Calculated properties

A neutral vacancy on the Ge sublattice (V_Ge) (site 1 of 4) in copper germanium telluride (Cu2GeTe3) [P1] (simulation box of 24 atoms) was studied in r2SCAN, where its average outward relaxation of the first-neighbor shell around the defect equals -0.139 Å and its largest atomic shift in the host crystal equals 0.189 Å. Within r2SCAN, a neutral vacancy on the Al sublattice (V_Al) in ScAu2Al [Fm-3m] (simulation box of 32 atoms) is found to have an average outward relaxation of the first-neighbor shell around the defect of 0.050 Å and a largest atomic shift in the host crystal of 0.051 Å. Within PBEsol, a neutral vacancy on the Ti sublattice (V_Ti) (next to 8 Ti) in Ti4Co3 [R-3] (simulation box of 28 atoms) is found to have an average outward relaxation of the first-neighbor shell around the defect of -0.104 Å and a largest atomic shift in the host crystal of 0.107 Å. A neutral vacancy on the P sublattice (V_P) (next to 1 Al and 3 In) in In2Al5P3As4 [P1] (simulation box of 42 atoms) was studied in PBEsol, where its average outward relaxation of the first-neighbor shell around the defect equals -0.328 Å and its largest atomic shift in the host crystal equals 0.432 Å. Within r2SCAN, a neutral vacancy on the Cs sublattice (V_Cs) in Cs2TlCl5 [I4mm] (simulation box of 32 atoms) is found to have an average outward relaxation of the first-neighbor shell around the defect of 0.121 Å and a largest atomic shift in the host crystal of 0.151 Å. Within PBEsol, a neutral vacancy on the O sublattice (V_O) (3-fold site) in CsFeMo2O8 [P-3m1] (simulation box of 36 atoms) (remark: not the ground state) is found to have an average outward relaxation of the first-neighbor shell around the defect of -0.299 Å and a largest atomic shift in the host crystal of 1.509 Å. Within r2SCAN, a neutral vacancy on the C sublattice (V_C) (site 1 of 2) in W4Mo2C3 [Cm] (simulation box of 27 atoms) is found to have an average outward relaxation of the first-neighbor shell around the defect of -0.042 Å and a largest atomic shift in the host crystal of 0.056 Å. A neutral Br vacancy (4-fold site) in RbAgBr3 [I4/m] (30-atom cell) was studied in r2SCAN, where its average outward relaxation of the first-neighbor shell around the defect equals -0.037 Å and its largest atomic shift in the host crystal equals 0.509 Å.